## coherent, periodic multilayer of rock-salt-type MgO and BeO with layers parallel to (110), 1/1 stacking of cation planes, fully relaxed cell, P21 symmetry, pseudocubic setting a ≤ b
DFT-LDA results
remark: the same calculation in r2SCAN+rVV10 missed its lab check; the rock-salt cell is probably only metastable
soft-mode frequency along the a axis: 324 cm⁻¹
soft-mode frequency (E ∥ b): 235 cm⁻¹
polar soft-mode frequency ωSM along c: 419 cm⁻¹
fraction of the a-axis ionic permittivity due to the soft mode: 0.16
soft-mode fraction of the ionic dielectric constant along b: 0.12
soft-mode dielectric strength normalised to the sum over all polar phonons (E ∥ c): 0.47

## Ti5Si3 (pentatitanium trisilicide) [P6_3/mcm, No. 193], stoichiometric composition
PBEsol + transition-state theory with r2SCAN vibrations results
remark: the same calculation in r2SCAN missed its lab check on diffusion in compounds; a lower path may exist
in-plane (basal) diffusion activation energy Q of Ti at 300 °C (net atomic transport, not tracer): 5.12 eV
log10[D_Ti (cm² s⁻¹)] for net mass transport, not tracer diffusion, at 100 °C, ⊥ c: -67.6
log10[D_Ti (cm² s⁻¹)] for net mass transport, not tracer diffusion, at 300 °C, ⊥ c: -43.5
log10[D_Ti (cm² s⁻¹)] for net mass transport, not tracer diffusion, at 400 °C, ⊥ c: -36.8

## clean (110) surface of copper, etch step HCl(g) → Cl (on 2 Cu) + H (on 3 Cu) (HCl breaking its H-Cl bond), 1.08 nm² surface cell
RPBE//r2SCAN+rVV10 results
remark: not checked against measurements
adsorption energy before reaction (negative if bound): 0.13 eV
reaction energy from the separated reactants to the product: -0.97 eV

## a-HfO2 with an OH site density of 6.7 sites/nm², reaction AsH3 → AsH2* + H*, 1.19 nm² supercell
rev-vdW-DF2//r2SCAN+rVV10 results
remark: r2SCAN+rVV10 missed its lab check on barriers; one patch of a glass that a learned potential made
barrier height measured from the adsorbed state: 1.94 eV
transition-state level, with the zero of energy at the separated reactants: 1.51 eV

## ZnInGaO4 [R3m], Pb on Ga's site
HSE06 hybrid DFT results
dNN(Pb–O) at q = +1: 2.06 angstrom
off-center distance of the Pb dopant, charge state +1: 0.03 angstrom
dNN(Pb–O) at q = 0: 2.15 angstrom
off-center distance of the Pb dopant, charge state 0: 0.06 angstrom
dNN(Pb–O) at q = -1: 2.25 angstrom
off-center distance of the Pb dopant, charge state -1: 0.13 angstrom

## BHOC(CF3)(CHC(CF3)(O))(ads) → BOC(CF3)(CHC(CF3)(O))(ads) + H(ads) on Ru(0001)
optB88-vdW//rev-vdW-DF2 results
remark: not checked against measurements
reaction energy for separately adsorbed reactants and products: 0.05 eV

## second intermediate in the aqueous cleavage of the Si-O bond of Si(OSiH3)2F-OSiH3 (a cluster model of SiO2) by H2O2 (keeping its O-O bond), 3 further explicit waters, etchant at 1 mol/L, associative path; at this point: adduct
ωB97M-V/SMD//B3LYP-D4 results
Wiberg bond order between the central Si and the leaving O: 0.41
IAO net charge q(Si) of the central atom: 1.90 e
IAO atomic charge on the departing O atom: -0.86 e

## CH3CH(CH3)NCHCNC(CH2)CH3* dissociation to CH3CH(CH2)NCHCNC(CH2)CH3* + H* on Ni-terminated δ-Ni2Si(100) (cell axes ordered b < a < c)
harmonic transition-state theory on r2SCAN+rVV10//rev-vdW-DF2 results
remark: the same calculation in rev-vdW-DF2 missed its lab check on barriers
log10 of the forward rate coefficient in s⁻¹ at 200 °C: 4.7
log10 of the forward rate coefficient in s⁻¹ at 300 °C: 5.9
log10 of the forward rate coefficient in s⁻¹ at 400 °C: 6.7
log10 of the site-normalized backward rate constant in s⁻¹ at unit coverages, 300 °C: 9.0

## cyclo[CH(SiI)CHCHCHCH](a) → cyclo[CH(Si)CHCHCHCH](a) + I(a) step on a NbSi2(10-12) slab with Si termination
r2SCAN+rVV10//rev-vdW-DF2 results
remark: not checked against measurements
reaction energy for separately adsorbed reactants and products: -0.83 eV

## fully H-covered Si(110) (one terminal H per top Si), C atom (in C5H9O2; bonded to H, O and 2 C) of reacted acetylacetone (enol) (turned into C5H9O2 (with H from the slab, on Si)), surface coverage 0.80 nm⁻²
r2SCAN on r2SCAN+rVV10 geometries results
remark: other products may be lower
ground-state partial charge on C from Bader analysis: 0.49 e
Bader charge on C in the core-hole state, including the charge of the hole: -0.62 e
increase in the adsorbate's Bader electron population with the core hole (an overestimate of the charge transfer): 0.17

## N atom transfer from adsorbed HCN to the Si-terminated (112) surface of tetragonal MoSi2, leaving CH*
r2SCAN+rVV10//rev-vdW-DF2 results
remark: not checked against measurements; the surface itself rearranges
reaction energy for separately adsorbed reactants and products: -0.95 eV

## Mo adatom on free-standing 1H-WSe2 monolayer with a W monovacancy
r2SCAN+rVV10 results
remark: not checked against measurements; leaving the opening costs more
Eb for penetration through the sheet, from the most stable site: 8.04 eV

## a-Si3N4 surface bearing 4.3 NH2 groups and 4.3 NH groups per nm², 3-hexyne adsorbed, 1.16 nm² supercell
HSE06-D3(BJ)//r2SCAN+rVV10 results
remark: not checked against measurements; one patch of a glass that a learned potential made; the slab has a lower form
molecular ΔE_ads (negative for binding): -0.83 eV

## gaseous Ru(NMe2)2, name: bis(dimethylamido)ruthenium
ωB97X-D3(BJ) results
distance between the central Ru atom and a coordinating N atom: 1.870 angstrom
bond angle ∠(N–Ru–N): 129 degrees

## bare (100) face of TiN, reaction [CH3O]* + HfCl4 → Cl* + [CH3O]HfCl3 at a full inhibitor layer of trimethoxy(propyl)silane (bound by Si(nPr)(OMe)3 → SiC5H13O2* + CH3O*; 1.7 per nm²), 1.78 nm² supercell
r2SCAN+rVV10 results
remark: not checked against measurements; from a constrained structure, not a true saddle; the top may be a constrained point on the way into the layer
transition-state level, with the zero of energy at the separated reactants: -0.45 eV

## 4H-silicon carbide, interstitial C next to an O interstitial (C_i–O_i), 4H polytype, charge +2, Cs symmetry, local vibrational mode: the highest of 6 found about its light atoms, mainly a stretch of C-C
RPBE at r2SCAN's lattice results
remark: further local modes may be missing
harmonic frequency: 1494 cm⁻¹

## pair of neutral Ni and Ge atoms in vacuum, lowest-energy electronic solution found, vs. two non-interacting atoms
scalar-relativistic ωB97M-V results
remark: not checked against measurements
interaction energy at a separation of 0.25 Å: 9273.4 eV
interaction energy at a separation of 0.3 Å: 6059.8 eV
interaction energy at a separation of 0.35 Å: 4101.2 eV
interaction energy at a separation of 0.4 Å: 2760.9 eV
interaction energy at a separation of 0.45 Å: 1920.0 eV
interaction energy at a separation of 0.5 Å: 1382.1 eV

## gas-phase dissociative electron attachment e⁻ + Hf(SiMe3)(OMe)3 → Hf(OMe)3 + SiMe3⁻
r2SCAN-D4//ωB97X-D3(BJ) results
remark: not checked against measurements
thermochemical threshold at 0 K: 1.89 eV

## P21/c ZrO2 with 3.12% of the cations replaced by Ca, charge-balanced by O vacancies at 1.56% site concentration, film constrained in plane to the (111) net of the polar phase, biaxially strained by +3%, own lowest-energy orientation, alloy modeled by one Zr31CaO63 SQS
DFT (PBEsol) results
remark: not checked against measurements
total energy relative to the ferroelectric orthorhombic (Pca2_1) film: -46.9 meV per formula unit

## gaseous SeOF2, name: difluorooxoselenium
PBE0-D3(BJ)//ωB97X-D3(BJ) results
remark: this method's mean absolute error is over its lab check's limit
adiabatic electron affinity Eea: 2.03 eV

## amorphous In-Zn oxide (In:Zn = 1:5), Zn atom (bonded to 4 O at 1.92 to 2.15 Å), defect-free, quenched sample 1
HSE06 on r2SCAN geometries results
remark: such values missed their lab check; a learned potential made the glass
nuclear quadrupole coupling constant C_Q of ⁶⁷Zn: 20.8 MHz

## NiSi (nickel monosilicide) [Pnma, No. 62], atomic site-swapping disorder, degree of long-range order η = 0.75, 1 for perfect order, 0 for a random alloy
r2SCAN on PBEsol geometries results
remark: the lattice partly rebuilt itself on relaxing; a cell changed shape, which a film might not allow; not fully relaxed
electronic density of states at the Fermi energy, N(EF): 0.33 states/(eV atom)
total energy per atom referenced to the perfect lattice: 0.172 eV atom⁻¹

## an extra Zn atom in hydrogenated amorphous silicon nitride (SiN:H) with 20% H, charge +2, Fermi level at mid-gap, mean over cells' lowest sites
r2SCAN+rVV10 on r2SCAN geometries results
remark: not checked against measurements; the glass is a bond-switching model; the guest binds to a flaw of the glass in some cells
dissolution energy relative to bulk Zn: 2.10 eV
E_sol (ref. free Zn atom): 0.42 eV

## O vacancy decorated with 2 F atoms near the amorphous Al2O3/amorphous InGaZnO4 interface, z = 1.2 Å into amorphous Al2O3, with z = 0 at interface 1
r2SCAN meta-GGA results
remark: one site in one model; shallow levels aren't counted
equilibrium charge state over the entire bandgap of amorphous InGaZnO4: 0.00 e

## pair of neutral Sb atoms in vacuum, lowest-energy electronic solution found, head-on encounter, energy as ECM
scalar-relativistic Hartree-Fock results
remark: not checked against measurements
r_min(E = 1 eV): 2.213 angstrom
r_min(E = 3 eV): 2.062 angstrom
r_min(E = 10 eV): 1.828 angstrom
r_min(E = 30 eV): 1.568 angstrom
r_min(E = 100 eV): 1.263 angstrom
r_min(E = 300 eV): 1.008 angstrom

## Si-terminated NiSi2(111) slab with H substituted at one Si site 3.0 Å below the surface, H sits at the side of the vacancy, whose formation is included
rev-vdW-DF2 results
remark: this method missed its lab check on pure metals
substitution energy (H taken from gaseous ½ H2, Si returned to solid Si): 1.01 eV
E_segr from a like site at 4.6 Å depth to this site (negative if exothermic): -0.04 eV

## w-GaN:Sc with Sc at 50% of cation sites, (0001) growth plane, -2% biaxial strain, one quasi-random Ga24Sc24N48 simulation cell, free of domain walls
DFT (PBEsol) results
remark: the same calculation in r2SCAN+rVV10 missed its lab check
effective piezoelectric coefficient d33,f of a clamped film along the film normal: 8.99 pm/V

## gas-phase dissociation SnCl3(OiPr)⁺ → SnCl3⁺ + OiPr
ωB97M-V//ωB97X-D3(BJ) results
remark: not checked against measurements; the ion is at best metastable
energy of dissociation at 0 K: 2.19 eV

## Ge (germanium), vanadium interstitial, total spin moment of 3 μB in the +2 charge state and 4 μB in the +1 charge state
r2SCAN meta-GGA results
remark: such energies were too low in their lab check
Eem for electron capture at q = +2 (vertical, if radiative): 0.26 eV
vertical excitation energy from the defect level to the CBM, initial charge state +1: 0.29 eV
vertical emission energy for radiative hole capture at charge state +1: 0.16 eV
E_abs for hole photoemission to the valence band from q = +2 (vertical): 0.18 eV

## organosilicate glass (SiCOH) with CH2 as a quarter of its bridges (modelled as Si32C16O48H32), one Ar atom, at one cell's bottleneck, in a ring of 8 Si, 2 C and 6 O atoms, centred 1.72 Å from the nearest atom of the undisturbed glass, closest contact Ar to H 2.66 Å
r2SCAN+rVV10 results
remark: not checked against measurements; the glass is a bond-switching model
percolation barrier for permeation through the glass, measured from the free gas: 0.62 eV
ETS − E_min for diffusion (TS: highest point of the easiest path through the glass, min: lowest-energy site): 0.86 eV
ZPVE contribution to the permeation energy barrier: 0.02 eV

## bare Al(111), Si atom (in ClH2Si; bonded to 2 H and Cl, and to Al of the surface) of reacted SiH2Cl2 (split into ClH2Si (on Al) and Cl (on Al)), coverage 0.91 per nm²
RPBE ΔSCF on r2SCAN+rVV10 geometries results
remark: not checked against measurements; other products may be lower
vacuum-referenced Si 2p3/2 binding-energy shift (work function of the adsorbate-free surface added) vs. gas-phase SiH2Cl2 (Si bonded to 2 H and 2 Cl): -4.39 eV

## Ta(NH3)F4 adsorbate on an ε-TaN(10-11) slab with N termination
rev-vdW-DF2 results
closest Ta(ads)–N(surf) contact: 2.12 angstrom
shortest bond between an Ta atom of the adsorbate and an Ta atom of the surface: 2.80 angstrom
closest F(ads)–Ta(surf) contact: 2.08 angstrom
largest Ta-F bond length inside the adsorbate: 2.23 angstrom
internal Ta-N bond length of the adsorbate: 2.33 angstrom
largest N-H bond length inside the adsorbate: 1.03 angstrom